Within LAK on r²SCAN geometries, a Zn atom (bonded to 4 O; 2.81 Å from the defect) at an O vacancy holding one H (charge +1; as H on metal; the missing O was bonded to 4 Zn; nearest metals Zn at 1.8 Å, Zn at 2.1 Å, Zn at 2.7 Å, Zn at 2.8 Å and Ga at 3.5 Å) in amorphous In-Ga-Zn-O (In:Ga:Zn = 1:3:6) (remark: such values missed their lab check; a learned potential made the glass) is found to have a ⁶⁷Zn C_Q of 39.8 MHz. Within ωB97M-V//ωB97X-D3(BJ), the vapor-phase abstraction reaction of RhH(CO)4 with chlorine atoms producing Rh(CO)4 and HCl (remark: this method missed its lab check on activation energies) is found to have a ΔH‡(298 K) relative to separated reactants on the doublet surface of -69.3 kJ/mol. Within r²SCAN+rVV10//rev-vdW-DF2, the reaction H2* → 2 H* on Si-terminated C54-TiSi2(111) precovered with 17.6 H per nm² (1.36 nm² surface supercell) (remark: the same calculation in rev-vdW-DF2 missed its lab check on clean surfaces' barriers; the layer has a lower arrangement that the search missed; the barrier may be too high, as the path starts above the reactants' lowest state; the surface itself rearranges; the layer rearranges into a higher form than its reference, and a lower one may exist; the search may have missed a lower arrangement of the layer; may include a further rebuilding of the surface; DFT didn't follow the whole path) is found to have an apparent activation barrier, referenced to the gas-phase reactant of 0.52 eV. Within RPBE on rescaled r²SCAN geometries, a free-standing 1.36 nm diameter [110] nanowire of Al3Zr (I4/mmm) (D023 structure, 48 atoms per repeat, as Al36Zr12) (remark: not checked against measurements) is found to have an excess energy with respect to bulk at 0 K of 0.489 eV atom⁻¹ and an excess energy per unit nominal surface area at 0 K of 1.52 J m⁻².